Within LDA, BaZnAsH (P3m1) (on the lattice of BaZnPH) is found to have a theoretical band-gap energy of 1.04 eV.
Experiment gives NaNbO3 (orthorhombic perovskite, Pbcm) a band gap of 3.45 eV. Within PBE0, ilmenite-type NaNbO₃ (R-3) is found to have a theoretical band-gap energy of 6.43 eV.
Within PBE0, Al5P2As2Sb (R3m) is found to have a theoretical band-gap energy of 1.59 eV.
Within r²SCAN, α-PbBiVO₅ (at 2.5 GPa) is found to have a theoretical band-gap energy of 2.96 eV.